1. SrPt3Tl2 [P6/mmm]: HSE average volume per atom 21.7 Å³ per atom